Calculated properties

At the r2SCAN meta-GGA level, 2H-SiC (space group P63mc) (started as wurtzite) shows a calculated smallest direct gap of 4.444 eV. As measured, SiC (cubic, F-43m) has a smallest direct gap of 6.0 eV (300 K).
At the DFT-LDA level, Ba2 O6 Sn1 Ti1 (space group Fm-3m) (+2% biaxial strain in the (001) plane, other dimensions held) shows a calculated smallest direct gap of 2.324 eV.
According to SevenNet-0+D3(BJ) (machine-learned potential), Ga2AsSb (space group Pmm2) has a formation energy of -0.2 eV/atom.
According to PBE0@PBE, In2GaN3 (space group P3m1) (+4.5% shear strain between [1-100] and [0001]) has a calculated smallest direct gap of 1.673 eV.
According to SevenNet-l3i5+D3(BJ) (machine-learned potential), In4 S1 Se3 (space group Pm) has a bulk modulus of 30 GPa.
According to PBE+D3(BJ), I2 Mo1 N2 Nb1 (space group P-6m2) has a formation energy of 0.1 eV/atom.
According to GGA-PBEsol, Se1 Te3 Zn4 (space group Pm) (remark: doubtful) has a mean electronic relative permittivity of 8.546 and a long-wavelength refractive index (mean over directions) of 2.923.
At the GGA-PBEsol level, Hf1 O8 Sn2 Zr1 (space group Pmmm) shows a calculated smallest direct gap of 1.679 eV.
At the AM05 level, Mo1 Ti1 (space group Cmmm) (+0.5% biaxial strain in the (001) plane) shows a density of states within about 0.2 eV of the Fermi level of 1.161 states/eV per atom, a mean Fermi velocity of 4.560 10⁵ m/s, an energy relative to the unstrained cell of 0.209 meV/atom and a mean in-plane stress, positive in tension of 1.234 GPa.
According to WC, Al5As2Sb3 (space group I-4m2) (+1.5% biaxial strain in the (001) plane) has a calculated smallest direct gap of 0.658 eV.
At the PET-OMat-S (machine-learned potential) level, Ga6N5P (space group P3m1) shows an elastic constant C44 of 73.75 GPa, a Poisson's ratio (Hill average) of 0.248, a Vickers hardness (empirical estimate) of 12.37 GPa, a longitudinal speed of sound in a polycrystal of 6.649 km/s, a transverse speed of sound in a polycrystal of 3.851 km/s and an elastic Debye temperature of 541.0 K.
At the GGA-PBE level, Ga4AlAs5 (space group Cm) (+2% uniaxial strain along [010]) shows an electron effective mass of 0.02 m_e.
At the r2SCAN meta-GGA level, a sheet of Sb4S3SeTe2 shows a calculated smallest direct gap of 1.153 eV.
According to PBE+D3, Na4SiO4 (sodium orthosilicate) (space group P-1) (-3% uniaxial strain along [010], other dimensions held) has a calculated smallest direct gap of 3.404 eV.
At the r2SCAN meta-GGA level, Pb5 S4 Se2 Sn1 (space group C2/m) (+1.5% uniaxial strain along [010]) shows an electron effective mass of 0.16 m_e.
According to GGA-PBEsol, Nb2 O8 Ti1 V1 (space group Cm) (-2.4% biaxial strain in the (001) plane, other dimensions held) has a density of states within about 0.4 eV of the Fermi level of 0.368 states/eV per atom, a spin polarisation near the Fermi level of 64.61 %, a largest spin moment on one atom of 1.161 μB, an energy relative to the unstrained cell of 19.30 meV/atom and a mean in-plane stress, positive in tension of -10.93 GPa.
According to PBEsol+D3(BJ), KCaF3 (space group Pm-3m) (remark: without LO-TO splitting) has a highest zone-center phonon of 449 cm-1.
According to PBE+D3(BJ), TiSnS3Te (space group P3m1) (+0.5% biaxial strain in the (0001) plane) has a strain normal to the (0001) plane of -0.312 %.
At the SevenNet-l3i5 (machine-learned potential) level, Al1 Mg1 Si1 (space group P4/nmm) shows a lowest optical phonon at the zone centre (negative if imaginary) of 70.17 cm⁻¹.
According to PBE+D3(BJ), Se2 Te2 Ti1 Zr1 (space group Pm) has a formation energy of -1.0 eV/atom.
At the WC level, Ge1 Si2 Sn1 (space group P3m1) (-2.25% uniaxial strain along [1-100]) shows a lowest optical phonon at the zone centre (negative if imaginary) of 56.64 cm⁻¹.
According to GGA-PBE, GaZrTaO6 (space group P42nm) (at 7.5 GPa) has a hole mass (harmonic mean over directions) of 1.901 m_e.
At the GGA-PBE level, Pt (platinum) (space group Fm-3m) shows an elastic constant C44 of 62.65 GPa. Experimentally, it has a C44 of 76.5 GPa (single crystal, 300 K).
At the GGA-PBEsol level, CoNi5O6 (space group P-3m1) (+2.4% biaxial strain in the (0001) plane, other dimensions held) shows a mean distance to the nearest neighbour of 2.094 Å, a shortest distance from Co to its first shell of neighbours of 2.126 Å and a longest distance from Co to its first shell of neighbours of 2.126 Å.